Computed values

Compound	Symmetry	System	Theory	Workfunction [eV]
tetragonal IrPd3 (100) surface	I4/mmm, no. 139	7.8 Å film	r2SCAN+SOC	5.2